Simulation summary

Li2Si3C3 (space group P3m1) / r2SCAN / net magnetic moment μ: 0.00 Bohr magnetons per atom